DFT results

According to PBEsol on HSE06 geometries, Zn substituting for Si (Zn_{Si}) in 4H-SiC in P63mc (4H polytype, charge +1, spin 3/2, on the hexagonal site of Si, about C3v symmetry, nucleus: C with 4 Si at 1.88 to 1.90 Å, 2.95 Å from the atom with the most spin, mean of 3 alike) has a ¹³C isotropic hyperfine parameter a_iso of 1.92 MHz, a dipolar part of the ¹³C hyperfine interaction, (A∥ − A_iso)/2 of 1.43 MHz and a Voronoi spin population of the atom of 0.047 electrons.